[HSE] BaGeO6Os(11-20) surface (P312, trigonal), slab thickness = 5.2 Å: ionization potential = 6.74 eV